Calculated properties

Within r2SCAN, HfO2 (space group Pca21) is found to have a r2SCAN product of volumetric thermal expansion coefficient and isothermal bulk modulus at 300 K of 4.31 MPa/K. Within PBE, antiperovskite Ni3ZnC is found to have an enthalpy of formation of -0.06 eV atom⁻¹.